Calculated properties

* Cs2NaInF6 in Fm-3m, Ca substituting for Na, 1 in 4: DFT (PBE) (remark: doubtful) net spin magnetization integrated over the cell 0.380 Bohr magnetons, largest atomic spin magnetic moment 0.017 Bohr magnetons
* trigonal Al5GaN4P2 in No. 157, Pb(Al) defect (3-fold site), 20% Pb doping: DFT (PBEsol) (remark: doubtful) net spin magnetization integrated over the cell 0.134 Bohr magnetons, largest atomic spin magnetic moment 0.022 Bohr magnetons
* 2H-WSe2, As(Se) defect, +4.5% biaxial strain in the (0001) plane, 1/16 doping: hybrid DFT (HSE06) (remark: doubtful) net spin magnetization integrated over the cell 0.000 Bohr magnetons, largest atomic spin magnetic moment 0.000 Bohr magnetons
* trigonal InAl2N3 in No. 156, Si(Al) defect (site 2 of 4), 1/12 substitution: DFT (PBEsol) (remark: doubtful) net spin magnetization integrated over the cell 0.107 Bohr magnetons, largest atomic spin magnetic moment 0.006 Bohr magnetons
* monoclinic GeSi2N4 in No. 6, In(Si) defect (site 3 of 4), 1/8 substitution: DFT (PBE) (remark: doubtful: the moment doesn't fit the electron count, so bands are partly filled on this k-mesh) net spin magnetization integrated over the cell 0.667 Bohr magnetons, largest atomic spin magnetic moment 0.228 Bohr magnetons
* GaAlAsSb in R3m, neutral Al-on-As antisite, 28-atom cell: DFT (PBE) (remark: doubtful) net spin magnetization integrated over the cell 0.290 Bohr magnetons, largest atomic spin magnetic moment 0.028 Bohr magnetons
* triclinic Mg2B2O5, Ga(Mg) defect (site 2 of 2), 12.5% Ga doping: DFT (PBEsol) net spin magnetization integrated over the cell 0.917 Bohr magnetons, largest atomic spin magnetic moment 0.334 Bohr magnetons
* trigonal TiPb2S6 in No. 164, Al(Pb) defect, 1/8 substitution: DFT (LDA) (remark: doubtful) net spin magnetization integrated over the cell 0.000 Bohr magnetons, largest atomic spin magnetic moment 0.000 Bohr magnetons
* monoclinic SiO2 in No. 5, B(Si) defect (site 1 of 3), 1/8 substitution: WC net spin magnetization integrated over the cell 1 Bohr magnetons, largest atomic spin magnetic moment 0.377 Bohr magnetons
* orthorhombic W2S3Se in No. 25, Sb(W) defect (site 1 of 4), 12.5% Sb doping: r2SCAN+rVV10 (remark: doubtful) net spin magnetization integrated over the cell 0.129 Bohr magnetons, largest atomic spin magnetic moment 0.033 Bohr magnetons
* trigonal W2Mo2S5Se3 in No. 156, Vac(W)× defect (next to 6 S), 48 atoms per supercell: rVV10 (remark: doubtful) net spin magnetization integrated over the cell 0.263 Bohr magnetons, largest atomic spin magnetic moment 0.030 Bohr magnetons
* monoclinic GeSiO4 in No. 5, Ga(Si) defect, 1/6 substitution: DFT (PBEsol) net spin magnetization integrated over the cell 1 Bohr magnetons, largest atomic spin magnetic moment 0.161 Bohr magnetons
* cotunnite-type BaH2, La(Ba) defect, 1/8 substitution: DFT (LDA) (remark: doubtful) net spin magnetization integrated over the cell 0.002 Bohr magnetons, largest atomic spin magnetic moment 0.000 Bohr magnetons
* monoclinic AlB7N8 in No. 8, Vac(B)× defect (site 3 of 7), 48 atoms per supercell: optB88-vdW (remark: doubtful: the moment doesn't fit the electron count, so bands are partly filled on this k-mesh) net spin magnetization integrated over the cell 2.507 Bohr magnetons, largest atomic spin magnetic moment 0.596 Bohr magnetons
* Sn2PtSe6 in P-3m1, Al substituting for Sn, 1 in 8: PBE+D3(BJ) (remark: doubtful) net spin magnetization integrated over the cell 0.440 Bohr magnetons, largest atomic spin magnetic moment 0.024 Bohr magnetons
* rhombohedral InAl3O6 in No. 146, Ge(In) defect, 1/4 substitution: DFT (PBEsol) net spin magnetization integrated over the cell 0.926 Bohr magnetons, largest atomic spin magnetic moment 0.294 Bohr magnetons
* tetragonal AlBN2 in No. 115, Pb(Al) defect, 1/8 substitution: DFT (PBE) net spin magnetization integrated over the cell 1 Bohr magnetons, largest atomic spin magnetic moment 0.173 Bohr magnetons
* Al3P2As in P1, neutral Al interstitial, 24-atom cell: DFT (PBE) (remark: doubtful) net spin magnetization integrated over the cell 0.097 Bohr magnetons, largest atomic spin magnetic moment 0.002 Bohr magnetons
* In2GaB3N3P3 in P31m, neutral P interstitial, 36-atom cell: optB88-vdW (remark: doubtful) net spin magnetization integrated over the cell 0.407 Bohr magnetons, largest atomic spin magnetic moment 0.080 Bohr magnetons
* rhombohedral TaCo2 in No. 166, Vac(Co)× defect (site 2 of 2), +1% biaxial strain in the (111) plane, 24-atom supercell: DFT (PBE) (remark: doubtful) net spin magnetization integrated over the cell 0.152 Bohr magnetons
* rhombohedral Y2Sc2InN5 in No. 166, Vac(Sc)× defect, 30 atoms per supercell: BLYP (remark: doubtful: the moment doesn't fit the electron count, so bands are partly filled on this k-mesh) net spin magnetization integrated over the cell 2.031 Bohr magnetons, largest atomic spin magnetic moment 0.291 Bohr magnetons
* trigonal Cd3S2Se in No. 156, As(Se) defect (site 2 of 2), 1/6 substitution: DFT (PBEsol) (remark: doubtful: the moment doesn't fit the electron count, so bands are partly filled on this k-mesh) net spin magnetization integrated over the cell 0.556 Bohr magnetons, largest atomic spin magnetic moment 0.132 Bohr magnetons
* tetragonal Li2CuVS4 in No. 111, Mo(V) defect, 1/4 substitution: DFT (r2SCAN) net spin magnetization integrated over the cell 1 Bohr magnetons, largest atomic spin magnetic moment 0.683 Bohr magnetons
* hexagonal Cs2Mg2Br3I3 in No. 187, Al(Mg) defect, 1/6 substitution: DFT (PBEsol) net spin magnetization integrated over the cell 0.997 Bohr magnetons, largest atomic spin magnetic moment 0.235 Bohr magnetons